Ti2TaAlC2 (#194), biaxially strained by -1.2% in the (0001) plane
functional: PBEsol
lattice parameter a: 3.052 angstrom
cell parameter along the c axis: 18.67 angstrom
density: 7.226 g/cm³
⟨dNN⟩: 2.223 angstrom
shortest C–neighbor distance in the first coordination shell: 2.069 angstrom
maximum first-shell bond length around carbon: 2.216 angstrom

MoP (#187)
functional: PBE
lattice parameter a: 3.242 angstrom
cell parameter along the c axis: 3.193 angstrom
density: 7.250 g/cm³
⟨dNN⟩: 2.460 angstrom
shortest Mo–neighbor distance in the first coordination shell: 2.460 angstrom
maximum first-shell bond length around molybdenum: 2.460 angstrom
experiment: a = 3.23 Å (hP2), density 7.2 g/cm³ (X-ray)

In2BAlN4 (I-4), -2% biaxial strain in the (001) plane
functional: PBEsol
lattice parameter a: 4.473 angstrom
cell parameter along the c axis: 8.740 angstrom
density: 6.143 g/cm³
⟨dNN⟩: 1.773 angstrom
shortest In–neighbor distance in the first coordination shell: 2.136 angstrom
maximum first-shell bond length around indium: 2.163 angstrom

MoSeS (P-3m1), +1.6% biaxial strain in the (0001) plane
functional: r2SCAN+D3(BJ)
lattice parameter a: 3.285 angstrom
cell parameter along the c axis: 25.18 angstrom
density: 5.843 g/cm³
⟨dNN⟩: 2.476 angstrom
shortest S–neighbor distance in the first coordination shell: 2.429 angstrom
maximum first-shell bond length around sulfur: 2.430 angstrom